Calculated properties

C6H2B2Br2Se4 (P-1), on the lattice of C6H2B2Cl2Se4 by HSE06+D3(BJ) -> computed band gap E_g 3.8 eV
Hf4CrCN4 (I4mm) by r2SCAN meta-GGA (remark: doubtful: it includes the strain energy of another functional's geometry) -> formation enthalpy -1.6 eV per atom
ordered Mg0.5Cd0.25Hg0.25Te (I-4), biaxially strained by +1.5% in the (001) plane by TASK -> m_h* (harmonic average over directions) 0.430 m0
Fe2PtNi5 intermetallic (Cmmm), biaxially strained by +1.5% in the (001) plane by r2SCAN meta-GGA -> magnetic moment 1.3 Bohr magnetons per atom
CdZn5S5Se (P3m1) by GGA-PBEsol -> bulk modulus B 72 GPa
ordered Cs0.5Rb0.5CuH2 (F-43m) by r2SCAN-L -> m_h* (harmonic average over directions) 0.876 m0
AlB4NP4 (R3m), at a pressure of 5 GPa by r2SCAN meta-GGA -> density of states within about 0.2 eV of the Fermi energy 0.162 states/eV per atom
NaAg2AlF6 (sodium silver aluminum fluoride) (Fm-3m), at a pressure of 1.5 GPa by GGA-PBEsol -> V/N 12 A^3/atom